First-principles data

- ZnAuF5 [P-1, #2], mobile holes (h⁺): HSE06 with spin–orbit coupling thermopower S with 1e+18 carriers/cm³ at 900 K 789 μV/K, thermopower S with 1e+19 carriers/cm³ at 900 K 591 μV/K, thermopower S with 1e+20 carriers/cm³ at 900 K 393 μV/K, thermopower S with 1e+21 carriers/cm³ at 900 K 195 μV/K
- HgZnSeS [R3m]: r2SCAN with spin–orbit coupling (remark: The undoped crystal's own electrons and holes change the coefficient by 10 μV/K or more up to 10¹⁸ per cm³ at 600 K and up to 10¹⁹ at 900 K, and the second set's often at heavier doping and lower temperature too. Those values hang on the gap, and on giving electrons and holes the same relaxation time. r2SCAN usually makes a gap too narrow. HSE06 gives these bands a gap of 1.18 eV) intrinsic carrier density at 600 K 3.5e+16 cm^-3, intrinsic carrier density at 900 K 5.3e+17 cm^-3